Computed values

[r²SCAN] ZrCr2Al4 in I4/mmm, no. 139, Cr_Al×, 28-atom supercell: mean radial displacement of the defect's first coordination shell (positive outward) = -0.061 angstrom, largest host-atom relaxation distance = 0.121 angstrom
[r²SCAN+rVV10] hexagonal niobium disilicide, (0001) face, 8.8 Å thick film: calculated bandgap = 0.00 eV [experiment: bulk NbSi2 (P6222): band gap 0 eV (a metal, no gap)]
[PBEsol] Sr2LiAgTe2F2 in P-4m2, no. 115: calculated bandgap = 1.90 eV
[PBEsol] Mg5Y, (101) surface slab, film thickness ca. 13 Å, Miller indices {301} referred to the underlying tetragonal lattice: electronic DOS in a window of about ±0.2 eV centered on the Fermi energy = 0.762 states/eV per atom
[DD-r²SCANH] HfZr2TiS8 in P-3m1, no. 164, O_S (site 1 of 4), substituted fraction x = 1/24: calculated widest gap in the density of states around EF = 1.232 eV, calculated HOMO-LUMO gap = 1.232 eV
[rev-vdW-DF2] BiSe2 (bismuth diselenide) in C2/m, no. 12: E_form = -0.30 eV per atom
[MS0] MgCN2 (magnesium carbodiimide) in R-3m, no. 166, Hf_Mg, substituted fraction x = 1/16: calculated widest gap in the density of states around EF = 3.732 eV, calculated HOMO-LUMO gap = 0.000 eV
[HSE06] Ca3Pt6PdB2 in C2/m, no. 12: electronic DOS in a window of about ±0.4 eV centered on the Fermi energy = 0.187 states/eV per atom
[HSE06] Nb2Te3 in P21/m, no. 11, (110) face, 9.5 Å thick film: calculated direct band gap = 0.583 eV
[TM] HfWTi3C5 in R3m, no. 160, V_Ti× (site 3 of 3), 40-atom supercell: electronic DOS in a window of about ±0.4 eV centered on the Fermi energy = 0.323 states/eV per atom
[SG4] Pt5Zn in P4/mmm, no. 123: electronic DOS in a window of about ±0.4 eV centered on the Fermi energy = 1.064 states/eV per atom
[optB88-vdW] K2NaCoN6O12 in Fm-3: calculated widest gap in the density of states around EF = 2.579 eV, calculated HOMO-LUMO gap = 2.579 eV